First-principles data

Compound, Symmetry, Theory, Remark, ω_max(Γ) [cm-1]
Sn5S2SeTe2, C2/m, PBEsol, without LO-TO splitting, 177